Simulation summary

Calculations on GaPSe<sub>2</sub>S<sub>2</sub> (space group P2<sub>1</sub>/c) with r2SCAN+rVV10 yield a shear modulus of elasticity of 9 GPa and a Young's modulus of elasticity of 22 GPa. With r2SCAN+rVV10, we obtain for antiperovskite Y<sub>3</sub>InC a shear modulus of elasticity of 71 GPa and a Young's modulus of elasticity of 167 GPa. With DFT (r2SCAN), we obtain for K<sub>2</sub>Se<sub>2</sub>O<sub>7</sub> (space group C2/c) a shear modulus of elasticity of 13 GPa and a Young's modulus of elasticity of 34 GPa. Calculations on SrNi2V2O8 (space group I41cd) with r2SCAN+U yield a shear modulus of elasticity of 52 GPa and a Young's modulus of elasticity of 132 GPa. With DFT (r2SCAN), we obtain for Dy2CuAl3 (space group R-3m) a shear modulus of elasticity of 58 GPa and a Young's modulus of elasticity of 142 GPa. Calculations on Ba3YCr4(PO4)8 (space group C2) with r2SCAN+U yield a shear modulus of elasticity of 43 GPa and a Young's modulus of elasticity of 107 GPa. Calculations on Sc<sub>4</sub>Bi<sub>3</sub> (space group I-43d) with r2SCAN+rVV10 yield a shear modulus of elasticity of 35 GPa and a Young's modulus of elasticity of 90 GPa. Calculations on shandite Co<sub>3</sub>InSnS<sub>2</sub> with DFT (r2SCAN) yield a shear modulus of elasticity of 72 GPa and a Young's modulus of elasticity of 178 GPa. With DFT (r2SCAN), we obtain for La<sub>2</sub>Ru<sub>2</sub>Sn (space group C2/c) a shear modulus of elasticity of 27 GPa and a Young's modulus of elasticity of 74 GPa. Calculations on Ca2Rh3 (space group Cmce) with DFT (r2SCAN) yield a shear modulus of elasticity of 29 GPa and a Young's modulus of elasticity of 78 GPa. Calculations on AlNbO<sub>4</sub> (space group Pbcn) with DFT (r2SCAN) yield a shear modulus of elasticity of 120 GPa and a Young's modulus of elasticity of 310 GPa. Calculations on Ti<sub>3</sub>O<sub>4</sub> (space group I4/mmm) with DFT (r2SCAN) yield a shear modulus of elasticity of 121 GPa and a Young's modulus of elasticity of 310 GPa. With DFT (r2SCAN), we obtain for MoSi2-type Zr<sub>2</sub>Cu a shear modulus of elasticity of 48 GPa and a Young's modulus of elasticity of 126 GPa. Calculations on Cu<sub>5</sub>Au<sub>6</sub> (space group Immm) with DFT (LDA) yield a shear modulus of elasticity of 41 GPa and a Young's modulus of elasticity of 115 GPa. With r2SCAN+rVV10, we obtain for Rb2Bi3 (space group Immm) a shear modulus of elasticity of 12 GPa and a Young's modulus of elasticity of 30 GPa. With DFT (r2SCAN), we obtain for BaSn<sub>2</sub>Bi (space group Cm) a shear modulus of elasticity of 13 GPa and a Young's modulus of elasticity of 34 GPa.